B1 Mn4 Si1 (space group No. 156) by r2SCAN -> average volume per atom 12 Å³ per atom
Cr1 Nb5 O6 (space group No. 139) by r2SCAN -> maximum local magnetic moment 2.04 μ_B, magnetization 0.00 T, abs(P(E_F)) 0.00 %, magnetic energy difference ΔE = E_other − E_FM (lowest-energy other order) -12.6 meV per magnetic atom
ZrO(NO3)2 (space group P21/c) by r²SCAN+rVV10 -> magnetic moment per atom 0.0 μ_B/atom
Fe2 Ge1 O5 (space group No. 46) by HSE06 -> average volume per atom 16 Å³ per atom
Al3 Nb1 O6 (space group No. 166) by r2SCAN -> crystallographic density D_x 4.55 g cm⁻³, formation energy ΔE_cp relative to the most competing phases 73 meV/atom, cohesive energy of the solid 6.48 eV/atom
Au1 Cr1 F7 (space group No. 2) by r²SCAN+U+rVV10 -> E_f -1.9 eV/atom
Cs1 H1 (space group No. 221) by r²SCAN+rVV10 -> calculated bandgap 3.1 eV; vs observed: Cs1 H1 (Fm-3m): band gap 4.4 eV (at zero pressure)
O4 Sr1 Ta3 (space group No. 99) by r2SCAN -> E_f -2.5 eV/atom
O2 Sb1 (space group No. 2) by r2SCAN -> bulk modulus B 61 GPa; vs observed: O2 Sb1 (β): bulk modulus 105 GPa
Ba2 Bi2 O7 (space group No. 74) by G0W0 from r²SCAN (with r²SCAN's spin-orbit coupling added) -> calculated smallest direct gap from G0W0 with spin-orbit coupling 1.99 eV, calculated ΔE_g (direct minus fundamental, SOC-corrected G0W0) 0.26 eV
Cl1 F5 (space group No. 36) by diffusion Monte Carlo on cohesion (with LDA's fixed nodes, against r²SCAN) -> DMC correction to E_coh -0.30 eV/atom
Au1 Cs4 Cu3 Se2 Te14 (space group No. 1) by r²SCAN+rVV10 -> magnetic moment per atom 0.0 μ_B/atom
Ag1 F5 Fe2 O1 (space group No. 51) by r²SCAN+U -> net magnetization per magnetic atom after relaxation of the spin directions 0.00 μ_B
Ga1 Mn3 Ru1 Sb5 (space group No. 186) by r²SCAN+rVV10 -> magnetic moment per atom 0.0 μ_B/atom
Au1 Lu1 Ru1 Sc1 (space group No. 129) by PBEsol -> magnetic moment per atom 0.0 μ_B/atom
In3 N2 Sr2 (space group No. 10) by r2SCAN -> average volume per atom 21 Å³ per atom